First-principles data

compound  space group  case  theory  remark  result
bare m-ZrO2(-111) surface  -  surface Zr atom (bonded to 6 O, and to C of the adsorbate; 0.8 Å below the adsorbate-free surface's top heavy atom) beside intact adsorbed InMe3, 0.75 nm⁻² coverage  HSE06 ΔSCF on r2SCAN+rVV10 geometries  its lab check passed, but had no case like this; less sure for a transition metal in a compound  E_B(Zr 3d5/2) − E_B(substrate Zr 3d5/2) 0.07 eV
bare (111)-oriented aluminum surface  -  Cl atom (in Cl3Ti; bonded to Ti) of the adsorbed product of the step TiCl4 → TiCl3* + Cl*, 0.91 nm⁻² coverage  r2SCAN on r2SCAN+rVV10 geometries  the product may have lower forms  Bader effective charge of chlorine in the ground state -0.61 e; Q_Bader of Cl (final state, incl. core-hole charge) -0.01 e; number of electrons gained by the adsorbate on core-hole formation from Bader analysis, which overestimates the charge transfer 0.72
intermediate in the aqueous cleavage of the Si-Si bond of Si(OH)-Si at a corner of a ten-atom cage cut from silicon and capped with H, as on a (111) face (a cluster model of silicon) by HF with H3O⁺  -  3 further explicit waters, etchant at 1 mol/L, its parts already together, associative path; at this point: adduct  B3LYP-D4/C-PCM  -  Si–Si distance to the leaving group 2.355 angstrom; new Si–F bond length 1.840 angstrom; angle between the newly bound group and the leaving group at the reaction center 90 °
proton-transfer transition state of the gas-phase ligand exchange Sn(CH3)4 + CH3C(O)OH → Sn(CH3C(O)O)(CH3)3 + CH4  -  on the singlet surface  ωB97X-D3(BJ)  -  modulus of the imaginary frequency ω‡ 1200 cm-1; Hirshfeld fragment charge (first reactant) 0.19 e
hydroxylated bixbyite In2O3(111) surface with a bridging OH density of 3.4 nm⁻²  -  reaction O-H* + InCl3 → O-InCl2* + HCl (first ligand exchange), surface cell area 1.78 nm²  transition-state theory on ωB97M-V//r2SCAN+rVV10  r2SCAN+rVV10 missed its lab check on barriers; a barrierless path may exist; a higher saddle may lie on the way; the products lie above the transition state; the saddle may be that of another motion  log₁₀ of the first-order rate constant for reaction from the adsorbed state, in s⁻¹, at 100 °C -9.6; log₁₀ of the first-order rate constant for reaction from the adsorbed state, in s⁻¹, at 200 °C -4.8; log₁₀ of the first-order rate constant for reaction from the adsorbed state, in s⁻¹, at 300 °C -1.6; log₁₀ of the first-order rate constant for reaction from the adsorbed state, in s⁻¹, at 400 °C 0.7
ordered In0.5Al0.5P  P-4m2  substitutional Cr impurity at the Al site  r2SCAN with HSE06 band edges  such peaks were too low in GaN; this method missed its lab check on levels  PL peak position for radiative hole capture by the -1 charge state 0.98 eV
gallium nitride  -  substitutional Li impurity at the Ga site complexed with a substitutional Mg impurity at the Ga site, charge -1, spin 1, about Cs symmetry, nucleus: Ga with 4 N at 1.92 to 1.96 Å, 1.92 Å from the atom with the most spin, mean of 2 alike  HSE  the isotropic part lacks core polarization  ⁶⁹Ga isotropic hyperfine coupling -51.6 MHz; axial hyperfine coupling constant b of ⁶⁹Ga (with A∥ = a + 2b) -0.62 MHz
non-crystalline Si2N2O  -  reaction Si-N + CH3OH → Si-OCH3 + H-N of one molecule with one Si-N bond, one representative 1.69 Å bond, attacked Si coordinated by 1 O and 3 N, leaving N by 3 Si at 90° and 156° to that bond  rev-vdW-DF2 on r2SCAN+rVV10 geometries  the same calculation in r2SCAN+rVV10 missed its lab check on reaction energies; a learned potential made the glass; other bonds change too; the attacked bond doesn't fully break  E(product) − E(empty glass) − E(free molecule) 2.69 eV
aluminum nitride  P63mc  ordered alloy with O substituting for 1 of 8 N atoms, wurtzite structure, neutral Al8N7O cell (P1 symmetry), tensile loading along [0001] with all other stress components relaxed to zero  r²SCAN  not checked against measurements; the cell distorts with no load, and only one orientation of that was followed; a metastable form, as the cell has a lower one with no load; earlier instabilities weren't tested; the crystal gives way abruptly  tensile σ_ideal (first true-stress peak) 36.4 GPa; engineering tensile strain at peak stress 13.6 %
gas-phase ligand exchange via proton transfer ReF6 + CH3CH(CH3)OH → Re(CH3CH(CH3)O)F5 + HF  -  -  r2SCAN-D4//ωB97X-D3(BJ)  the same calculation in ωB97M-V missed its lab check on activation energies; strong spin-orbit coupling is left out  doublet TS enthalpy relative to isolated reactants (T = 298 K) 17.6 kJ/mol
gaseous Co(iPr-amd)2  -  name: bis(N,N'-diisopropylacetamidinato)cobalt  ωB97X-D3(BJ)  -  center-to-ligand Co-N separation 2.029 angstrom; smallest N–Co–N bond angle 66 °; maximum bond angle θ(N-Co-N) 136 °
In-Ga-Zn oxide (amorphous, 2:1:1 metal atomic ratio)  -  In atom (bonded to 5 O and 1 H; to 6 O without the defect; 1.93 Å from the defect) at an O vacancy holding two H (charge 0; as two H on metals; the missing O was bonded to 3 In; nearest metals In at 1.9 Å, In at 2.1 Å, In at 2.3 Å, In at 3.1 Å and Ga at 3.4 Å)  HSE06 on r2SCAN geometries  such values missed their lab check, which had only other elements; a learned potential made the glass  ¹¹⁵In C_Q -103 MHz
a-HfO2 (6.7 OH/nm²)  -  band of the Hf-Cl stretch of Cl bonded to Hf (the lower in wavenumber of 2 such; one mode per cell) at the reacting site after the step O-HfCl3* + H2O → O-HfCl2(OH)* + HCl (earlier: HfCl4 binds at O-H and loses Cl as HCl), 1.2 nm² supercell  GGA-PBEsol  not checked against measurements; one small patch, and a learned potential made the glass; the product may have lower forms; less sure, as it couples to atoms that were held; rough, from few k-points  infrared band strength per cell, summed over the two in-plane axes 120 km/mol
β-silicon nitride  P63/m  substitutional C impurity at the Si site complexed with a substitutional Hf impurity at the Si site, charge -3, spin 1/2, about C1 symmetry, nucleus: C with 2 N at 1.38 to 1.42 Å and 1 Si at 1.93 Å, part of the defect and with the most spin  DD-PBE0 on HSE06 geometries  -  ¹³C isotropic hyperfine parameter a_iso 77.5 MHz; b(¹³C) (where A∥ = a + 2b) 54.9 MHz; atomic spin population (Voronoi partitioning) 0.521 electrons
SiI3CH3 on the Si/Ti-terminated C54 TiSi2(131) surface (a < b < c setting)  -  -  detailed balance with unit sticking on rev-vdW-DF2  this method missed its lab check on binding energies; an adsorbate has partly split; some starts fell apart, so it may be short-lived  log10(k_d/s⁻¹) for desorption at 200 °C -12.0; log10(k_d/s⁻¹) for desorption at 300 °C -7.1; log10(k_d/s⁻¹) for desorption at 400 °C -3.6
ordered Hf0.5Zr0.5O2  Pc  substitutional C impurity at the O site complexed with a substitutional Si impurity at the Hf site, polar orthorhombic phase, Hf and Zr in alternate (001) planes, charge -1, spin 1/2, on the O site with 2 Hf and 2 Zr at a mean 2.19 Å, about C1 symmetry, nucleus: Si with 3 O at 1.67 to 1.74 Å and 1 C at 1.87 Å, part of the defect, 1.87 Å from the atom with the most spin  r2SCAN on HSE06 geometries  this charge is never the stable one; the isotropic part lacks core polarization  ²⁹Si a_iso 42.7 MHz; ²⁹Si anisotropic hyperfine parameter b (with A∥ = a + 2b) 1.01 MHz